1. NbS₂, two-dimensional crystal, uniaxially strained in-plane by +2%, normal to a shortest lattice vector, remaining dimensions unchanged: GFN1-xTB (tight binding) lowest zone-center optical phonon frequency (negative if imaginary) 104.0 cm-1